DFT results

r2SCAN+D3(BJ)-ATM predicts that MgLuNO (space group Pmma, orthorhombic) has a lowest Γ-point phonon frequency excluding acoustic modes (imaginary reported as negative) of 82.29 cm⁻¹, a ⟨ε∞⟩ of 4.567 and a zero-frequency electronic refractive index (directional average) of 2.137. rMS-RPBEl gives KBaSeBr (space group P4/mmm) (remark: doubtful) an orientationally averaged effective hole mass (harmonic average) of 0.615 m0. LDA gives Pb3ZnSTe3 (space group R3m, rhombohedral) (remark: doubtful: it includes the strain energy of another functional's geometry) a ΔEf of -0.21 eV atom⁻¹. AM05 predicts that Zn2CdO3 (space group Immm, orthorhombic) (remark: doubtful: it includes the strain energy of another functional's geometry) has a ΔEf of -1.11 eV atom⁻¹. BLYP gives MgFeO2 (space group P4/mmm, tetragonal) a ΔEf of -1.93 eV atom⁻¹. HSE12 predicts that La2InSi (space group Amm2) has a calculated bandgap energy of 0.00 eV. mBJ predicts that rhombohedral BiFeO3 (-0.5% [0001] uniaxial strain) has a calculated bandgap energy of 2.40 eV. PBEsol predicts that Sr2Cu3Ge (space group R-3m) has a lowest Γ-point phonon frequency excluding acoustic modes (imaginary reported as negative) of 62.31 cm⁻¹. LDA predicts that ZnSnF6 (space group Fm-3m, cubic) (remark: without LO-TO splitting) has a highest Γ-point phonon frequency of 671 cm⁻¹. LDA gives Pb2TeSe6 (space group C2/m, monoclinic) (remark: doubtful) a density of states within about 0.2 eV of the Fermi energy of 0.309 states/eV per atom. WC predicts that ordered Ba0.5Sr1.5H3Br (space group Cm, monoclinic) has a calculated bandgap energy of 1.99 eV. LDA gives RbErTe2 (space group R-3m, rhombohedral) a net spin moment of 0.70 Bohr magnetons per atom. SevenNet-0 (machine-learned potential) gives Zn2Al3 (space group R-3m) a C44 of 9.04 GPa, a Poisson's ratio (Hill) of 0.415, a polycrystalline P-wave velocity of 4.199 km s⁻¹, a S-wave velocity of the polycrystalline material of 1.603 km s⁻¹ and a Debye temperature (elastic) of 213.9 K. PBEsol gives SrAsPN4 (space group Cc) an atomic volume of 13.2 A^3/atom. PBEsol gives RaMgBiH (space group P3m1, trigonal) a ΔEf of -0.62 eV atom⁻¹. r²SCAN predicts that ZnSiN2 (space group R-3m, rhombohedral) (+0.5% [11-20] uniaxial strain) has a c-axis lattice parameter of 14.90 Å, a density of 5.872 g cm⁻³, a mean NN distance of 1.981 Å, a shortest Si–X distance (X in the first shell) of 1.910 Å, a first-shell Si bond distance (max.) of 1.921 Å and an avg. transverse strain εT of -0.102 %.